DFT results

Zr4TaC4 (I4/m, No. 87) | PET-OMAD-S (machine-learned potential) | lowest optical-branch frequency at the BZ center (negative for an imaginary mode) 123.8 1/cm
ordered Ta0.5Nb0.5RuCo (Imm2, No. 44) | GGA-PBEsol | lowest optical-branch frequency at the BZ center (negative for an imaginary mode) -120.7 1/cm
HfTiAsB (P63mc, No. 186) | GGA-PBEsol | lowest optical-branch frequency at the BZ center (negative for an imaginary mode) 83.99 1/cm
silver copper sulfide (Cmcm, No. 63), (001)-plane biaxial strain: -3%, cell clamped out of plane | PBEsol+D3 (remark: doubtful: it relaxed to a cell whose proportions differ from the given one's by over 8%) | lowest optical-branch frequency at the BZ center (negative for an imaginary mode) 32.91 1/cm